We ran DSH on the Sn_P defect in chalcopyrite-type CuPN2 (1 in 10) (remark: doubtful) and found that its calculated widest gap in the density of states around EF is 2.876 eV.
We ran PBEsol on the N_O defect (site 2 of 4) in Ba1 O6 Pb1 Zr2 [Cm, #8] (1 in 24) and found that its calculated widest gap in the density of states around EF is 2.611 eV and its calculated energy separation between the highest filled and lowest empty states is 0.371 eV.
When Si substituting for As in Ga4P3As [Cmc21] (1 in 4) is calculated with PBEsol, the calculated widest gap in the density of states around EF is 0.914 eV and the calculated energy separation between the highest filled and lowest empty states is 0.000 eV. In experiments on GaP0.75As0.25 (alloy, F-43m), the band gap is 2.12 eV (300 K, indirect, single-crystal epitaxial film, optical measurement).
We ran r2SCAN+D4 on Ga5Al3As4Sb4 [Cm] and found that its calculated widest gap in the density of states around EF is 0.481 eV and its calculated energy separation between the highest filled and lowest empty states is 0.481 eV.